Calculated properties

[rev-vdW-DF2] MnVS₃ (manganese vanadium sulfide) in C2/m: average nearest-neighbor distance at the 4-coordinate V site = 2.210 Å
[r2SCAN] V₄GeSn₃ in P2/m (remark: doubtful): average nearest-neighbor distance at the 4-coordinate V site = 2.568 Å
[PBEsol] W₃VCN₃ in Cm: average nearest-neighbor distance at the 4-coordinate V site = 1.983 Å